First-principles data

Formula & Symmetry & Case & Functional & Remark & Result & expt. \\
\hline
SnSi₃C₄ & P4̄3m & - & PET-OMat-S (machine-learned potential) & - & atomic volume 11.8 Å³ per atom & - \\
Heusler VMn₂Al & Fm3̄m & - & DFT (PBEsol) & doubtful & cell parameter a 5.757 angstrom; density 6.537 g/cm3; mean NN distance 2.493 angstrom; minimum interatomic distance 2.493 angstrom & a = 5.875 Å (L21) \\
In₂GaP₃ & P3m1 & neutral Pᵢ center, 24-atom simulation cell, with respect to the elemental phases & r²SCAN+D3(BJ)-ATM & doubtful: it includes the strain energy of another functional's geometry & ΔE_f 2.93 eV & - \\
AgInSn & Amm2 & (010)-oriented surface, 5.2 Å thin film & DFT (PBEsol) & - & electronic density of states near the Fermi level (within about 0.2 eV) 0.502 states/eV per atom & - \\